Simulation summary

Crystal, Theory, Remark, Electronic reaction energy [eV], Reaction free energy with each gas at 1 bar (200 °C) [eV], Reaction free energy with each gas at 1 bar (300 °C) [eV], Reaction free energy with each gas at 1 bar (400 °C) [eV]
reaction MoCp(CO)2(NO)(g) + 8/3 O3(g) → Mo(s) + 4 CO2(g) + 3 CO(g) + 5/2 H2(g) + 1/2 N2(g), rev-vdW-DF2, "this method missed its lab check, putting depositions too far uphill", -17.65, -22.22, -23.06, -23.91
reaction 2 Ni(CH2CHCH2)Cp(g) + 6 Al(CH3)2Cl(g) → Ni2Al3(s) + 3 Al(CH3)Cl2(g) + 7 C2H2(g) + 11 CH3(g), rev-vdW-DF2, "this method missed its lab check, putting depositions too far uphill", 30.37, 19.74, 17.85, 15.96
reaction Ti(N(CH3)2)4(g) + 4 SiH2I2(g) → TiSi2(s) + 2 SiI4(g) + 2 HN(CH3)2(g) + 2 CH3NCH2(g) + 4 H2(g), rev-vdW-DF2, "this method missed its lab check, putting depositions too far uphill", 2.12, -0.85, -1.42, -1.99
reaction Zr(N(CH3)2)3Cp(g) + 2 SiH3N(CH3)2(g) → ZrSi2(s) + 5 CH3NCH2(g) + 5/2 C2H4(g) + 3 H2(g), optB88-vdW//rev-vdW-DF2, "this method missed its lab check, putting depositions too far uphill", 6.93, 1.21, 0.15, -0.91
reaction Ir(CH2CHCHCH2)Cp(g) + 2/11 (CH3)3CNH2(g) → Ir(s) + CpH(g) + 25/22 CH2CHCHCH2(g) + 2/11 HCN(g), rev-vdW-DF2, "this method missed its lab check, putting depositions too far uphill", 0.13, -0.97, -1.18, -1.39